Calculated properties

amorphous oxide of Ga and Zn in the atomic ratio 1:5, H on metal at an O vacancy holding two H (charge 0) by r2SCAN meta-GGA (remark: such values missed their lab check, which had only other elements; a learned potential made the glass; most sites include a lasting rearrangement of the glass) -> size of the quadrupole coupling C_Q of ²H (mean over 16 sites) 0.061 MHz, size of the quadrupole coupling C_Q of ²H (lowest of 16 sites) 0.039 MHz, size of the quadrupole coupling C_Q of ²H (highest of 16 sites) 0.090 MHz, scatter (1σ) of the size of the quadrupole coupling C_Q of ²H (over 16 sites) 0.016 MHz, size of the quadrupole coupling C_Q of ²H (mean over the 6 sites where it's bonded to 1 Ga and 1 Zn) 0.068 MHz, size of the quadrupole coupling C_Q of ²H (mean over the 6 sites where it's bonded to 2 Zn) 0.063 MHz
amorphous multicomponent oxide with In, Ga and Zn cations in a mole ratio of 1:3:2, H on metal at an O vacancy holding two H (charge 0) by HSE06 on r2SCAN geometries (remark: such values missed their lab check, which had only other elements; a learned potential made the glass; some sites aren't minima in HSE06; some sites include a lasting rearrangement of the glass) -> size of the quadrupole coupling C_Q of ²H (mean over 16 sites) 0.074 MHz, size of the quadrupole coupling C_Q of ²H (lowest of 16 sites) 0.040 MHz, size of the quadrupole coupling C_Q of ²H (highest of 16 sites) 0.102 MHz, scatter (1σ) of the size of the quadrupole coupling C_Q of ²H (over 16 sites) 0.018 MHz